Simulation summary

| formula | functional | remark | energy of Th in the substitutional position above its ground-state configuration there [eV] | ΔE(Th_Ir–V_Ir) vs. the lowest-energy Th configuration there [eV] |
|---|---|---|---|---|
| Th migration in bulk fcc Ir | GGA-PBEsol | the same calculation in r2SCAN missed its lab check | 0.00 | 0.73 |